Simulation summary

Task: estimate the DFT (r2SCAN) result for YW2Si2 (I4/mmm).
Answer: absorption of a small sphere in water (400 to 700 nm) 11 μm²/μm³ and absorption of a small sphere in water (700 to 1350 nm) 6.9 μm²/μm³

Q: What does r2SCAN+rVV10 give for CaTiSe3 (P63/mmc)?
A: The absorption of a small sphere in water (400 to 700 nm) is 14 μm²/μm³ and the absorption of a small sphere in water (700 to 1350 nm) is 6.8 μm²/μm³.